First-principles data

compound	system	functional	remark	oxygen-17 quadrupolar coupling C_Q [MHz]	asymmetry η$_Q$ of the quadrupole coupling tensor
amorphous-phase InGaZnO$_4$	O atom (bonded to 2 Ga and 1 Zn; 2.94 Å from the defect) at an O vacancy (charge +2; the missing O was bonded to 2 Ga and 1 Zn; nearest metals Zn at 1.9 Å, Ga at 2.1 Å, Ga at 2.7 Å, In at 3.6 Å and Ga at 3.8 Å)	r2SCAN	such values missed their lab check; a learned potential made the glass; includes a lasting rearrangement of the glass	4.86	0.37